Calculated properties

According to PBE, Sc substituting for Ca in cubic perovskite CaSnO3 (space group Pm-3m) (1 in 8) has a calculated maximum gap around the Fermi energy of 1.358 eV and a calculated E_LUMO − E_HOMO of 0.000 eV. Experiment gives undoped CaSnO3 (orthorhombic perovskite, Pnma) a band gap of 4.4 eV. At the r2SCAN level, a neutral oxygen monovacancy (V(O)) (next to 2 W) in α-tungsten trioxide (space group P4/ncc) (simulation box of 32 atoms) (remark: doubtful) shows a calculated maximum gap around the Fermi energy of 1.436 eV. When undoped WO3 (monoclinic) is measured, the band gap is 2.6 eV (approximate value). At the LDA level, GeSiO4 (space group I4_1md) shows a calculated maximum gap around the Fermi energy of 3.300 eV and a calculated E_LUMO − E_HOMO of 3.300 eV. According to PBE, MgCdSi2As4 (space group I-4) has a calculated maximum gap around the Fermi energy of 1.152 eV and a calculated E_LUMO − E_HOMO of 1.152 eV. According to PBEsol, a neutral indium monovacancy (V(In)) in Sc3InN4 (space group Cmmm) (simulation box of 32 atoms) has a calculated maximum gap around the Fermi energy of 0.771 eV and a calculated E_LUMO − E_HOMO of 0.000 eV. According to HSE06, tin-site antimony (Sb(Sn)) in a sheet of ZrSn2S6 (substituted fraction x = 1/6) has a calculated maximum gap around the Fermi energy of 0.765 eV, a calculated E_LUMO − E_HOMO of 0.341 eV and a largest local magnetic moment (spin contribution) of 0.152 μB. At the LDA level, a neutral aluminum monovacancy (V(Al)) in GaAlAsSb (space group R3m) (biaxial ε∥ = +0.8%, (0001) plane in the ordered lattice's basis, cell size 28 atoms) shows a calculated maximum gap around the Fermi energy of 0.508 eV and a calculated E_LUMO − E_HOMO of 0.000 eV. According to PBE, a neutral titanium monovacancy (V(Ti)) in titanium orthosilicate (space group F-43m) (simulation box of 24 atoms) has a calculated maximum gap around the Fermi energy of 2.658 eV and a calculated E_LUMO − E_HOMO of 0.396 eV. According to HSE06+D3(BJ), indium-site hafnium (Hf(In)) (site 2 of 3) in In3GaAlSb5 (space group R3m) (substituted fraction x = 1/12) has a calculated maximum gap around the Fermi energy of 0.491 eV and a calculated E_LUMO − E_HOMO of 0.000 eV. At the r2SCAN level, calcium-site cadmium (Cd(Ca)) in cubic cesium calcium chloride (substituted fraction x = 1/7) shows a calculated maximum gap around the Fermi energy of 5.618 eV and a calculated E_LUMO − E_HOMO of 5.618 eV. According to HSE06, aluminum-site lead (Pb(Al)) in a sheet of magnesium alanate (substituted fraction x = 1/8) has a calculated maximum gap around the Fermi energy of 3.437 eV, a calculated E_LUMO − E_HOMO of 0.804 eV and a largest local magnetic moment (spin contribution) of 0.148 μB. According to PBE0, tetragonal lead titanate has a calculated maximum gap around the Fermi energy of 3.652 eV and a calculated E_LUMO − E_HOMO of 3.652 eV. According to HSE06@PBE, a neutral O vacancy (next to 3 Al and 1 Zn) in MgZnAl4O8 (space group F-43m) (28-atom cell) has a calculated maximum gap around the Fermi energy of 3.486 eV and a calculated E_LUMO − E_HOMO of 3.486 eV. According to PBE0@PBE, Rb2SiF6 (space group Fm-3m) has a calculated maximum gap around the Fermi energy of 10.38 eV and a calculated E_LUMO − E_HOMO of 10.38 eV. According to PBE, Al4TaNb3O16 (space group Immm) has a calculated maximum gap around the Fermi energy of 1.530 eV and a calculated E_LUMO − E_HOMO of 1.530 eV. According to r2SCAN+D4, NaNCO (space group R3m) has a calculated maximum gap around the Fermi energy of 4.987 eV and a calculated E_LUMO − E_HOMO of 4.987 eV.